First-principles data

compound	system	theory	remark	segregation energy from the same sort of site in bulk Al3Sc (negative if bound) (most stable site) [eV]
Cu on the Al site at the Σ5 (210)[001] symmetric tilt grain boundary of L1_2 Al3Sc	with 0.89 solute atoms per square nanometre	RPBE	not checked against measurements	-0.51